Calculated properties

PBEsol run on TiCu4 [I4/m], (100) surface, 11.6 Å film finished: density of states N(E) averaged over approximately E_F ± 0.2 eV = 0.547 states/eV per atom
r2SCAN run on AuCuIn4 [P4/mmm] finished: volume per atom = 22.2 A^3/atom
HSEsol+SOC run on CuLaPdY(110) slab [F-43m], film thickness 10.0 Å finished: E_vac − E_F = 2.88 eV
HISS run on CaLa2Pt2 [P4/mbm], neutral Pt interstitial, calculated in a cell of 30 atoms finished: density of states N(E) averaged over approximately E_F ± 0.4 eV = 0.591 states/eV per atom
PBEsol run on AuBiSn2(11-20) slab [R-3m], film thickness 8.5 Å finished: specific surface energy = 0.55 J m-2
PBEsol run on ReFe2Al3 [P2/m] finished: lattice parameter a = 4.199 Å, b = 2.856 Å, lattice constant c = 6.585 Å, density = 8.408 g/cc, average distance from each atom to its closest neighbor = 2.473 Å, average distance from Re to its 14 nearest neighbors = 2.721 Å
HSE06 run on SnSe3 [P21/m], (100) surface, 16.8 Å film finished: EA = 4.60 eV
HSE06+BSE run on MgSe2(001) slab [C2/m], film thickness 9.7 Å finished: electron–hole binding energy of the lowest direct excitonic state = 1.271 eV, spectral position of the lowest-energy bright exciton = 1.517 eV